Calculations on the gas-phase dissociative electron attachment e⁻ + TaMeCl4 → TaMeCl3 + Cl⁻ with CCSD(T)//ωB97X-D3(BJ) (remark: not checked against measurements) yield a thermochemical threshold at 0 K of 0.32 eV. With CCSD(T)//ωB97X-D3(BJ), we obtain for the gas-phase dissociative electron attachment e⁻ + Sc(SMe)3 → Sc(SMe)2⁻ (rearranged) + SMe (remark: not checked against measurements) a thermochemical threshold at 0 K of 2.88 eV. Calculations on the gas-phase ion-pair formation e⁻ + Hdmae → NMe2⁺ (rearranged) + CH2CH2OH⁻ + e⁻ (parent molecule: 2-dimethylaminoethanol) with CCSD(T)//ωB97X-D3(BJ) (remark: not checked against measurements) yield a thermochemical threshold at 0 K of 8.53 eV. With CCSD(T)//ωB97X-D3(BJ), we obtain for the gas-phase dissociative ionization e⁻ + FeCp2 → FeCp⁺ + Cp + 2 e⁻ (remark: not checked against measurements; some of this molecule's thresholds have a large triples correction) a thermochemical threshold at 0 K of 11.69 eV. With ωB97M-V//ωB97X-D3(BJ), we obtain for the gas-phase dissociative ionization e⁻ + IrCp(vtms)(CO) → IrCp(vtms)⁺ + CO + 2 e⁻ (vtms: vinyltrimethylsilane) (remark: not checked against measurements) a thermochemical threshold at 0 K of 8.34 eV. With B2GP-PLYP-D3(BJ)//ωB97X-D3(BJ), we obtain for the gas-phase ion-pair formation e⁻ + YH(NEtMe)2 → YH(NEtMe)⁻ + NEtMe⁺ (rearranged) + e⁻ (remark: not checked against measurements) a thermochemical threshold at 0 K of 8.19 eV. With CCSD(T)//ωB97X-D3(BJ), we obtain for the gas-phase dissociative ionization e⁻ + CoCl(CO)3 → Co(CO)3 + Cl⁺ + 2 e⁻ (remark: not checked against measurements; some of this molecule's thresholds have a large triples correction; a ground state's spin is unsure; spin-contaminated) a thermochemical threshold at 0 K of 16.39 eV. Calculations on the gas-phase dissociative electron attachment e⁻ + Pt(CO)2(NCMe) → Pt(CO)(NCMe)⁻ (rearranged) + CO (NCMe: acetonitrile) with B2GP-PLYP-D3(BJ)//ωB97X-D3(BJ) (remark: not checked against measurements) yield a thermochemical threshold at 0 K of 0.22 eV. Calculations on the gas-phase dissociative electron attachment e⁻ + YCp2(SiH3) → YCp2⁻ + SiH3 with PBE0-D3(BJ)//ωB97X-D3(BJ) (remark: not checked against measurements) yield a thermochemical threshold at 0 K of 2.39 eV. With CCSD(T)//ωB97X-D3(BJ), we obtain for the gas-phase ion-pair formation e⁻ + PtMe3(NH2) → PtMe3⁺ + NH2⁻ + e⁻ (remark: not checked against measurements) a thermochemical threshold at 0 K of 8.43 eV. Calculations on the gas-phase dissociative electron attachment e⁻ + Hf(SiH3)(NMe2)3 → Hf(NMe2)3 + SiH3⁻ with B2GP-PLYP-D3(BJ)//ωB97X-D3(BJ) (remark: not checked against measurements) yield a thermochemical threshold at 0 K of 1.94 eV. Calculations on the gas-phase dissociative electron attachment e⁻ + BMe2(hfac) → BMe(hfac) + CH3⁻ (hfac: hexafluoroacetylacetonato) with r2SCAN-D4//ωB97X-D3(BJ) (remark: not checked against measurements) yield a thermochemical threshold at 0 K of 1.59 eV.